Calculated properties

Ni4Au2Si7(001) slab [C2/m, No. 12], top layer a half layer of Si, then Au by r2SCAN → E_vac − EF 4.90 eV
AlN [F-43m], interstitial H by HSE06 → E(+/-) - E_VBM 3.11 eV, E_CBM - E(+/-) 1.44 eV
Sr0.938Ni0.062O [Fm-3m, No. 225], random alloy by r2SCAN → formation energy -2.82 eV/atom
2H-moly disulfide, substitutional nitrogen impurity at the sulfur site complexed with a substitutional chlorine impurity at the sulfur site by HSE06 → defect magnetic moment μ in the q = 0 state 0 μB, defect magnetic moment μ in the q = -1 state 1 μB
Ba3BAsS7(001) slab [Pnma, No. 62], top layer a half layer of S, then As by r2SCAN+rVV10 → change in distance of the outermost S atoms from the slab midplane on relaxation -0.26 Å
Y0.625Bi0.375VO4 [I41/amd, No. 141], random alloy by r2SCAN → ⟨dNN(Y–O)⟩ 2.38 Å, ⟨dNN(Bi–O)⟩ 2.43 Å
yttrium oxide carbodiimide(0001) slab [P63/mmc, No. 194], top layer O, then Y, from the bulk band edges by HSE06 → CBM depth below vacuum 1.58 eV
DyNiGa2(010) slab [Cmcm, No. 63], top layer Dy, then 2 Ga by r2SCAN → E_vac − EF 2.94 eV